Q: What does r2SCAN+D4 give for mitrofanovite Pt3Te4?
A: The maximum directional plasma frequency ωp,max is 4.96 eV, the ρλ product is 20.1 10⁻¹⁶ Ω m², the ρλ along the best axis is 16.0 10⁻¹⁶ Ω m², the ρ × λ (worst-case axis) is 42.0 10⁻¹⁶ Ω m² and the in-plane averaged ωp is 4.96 eV.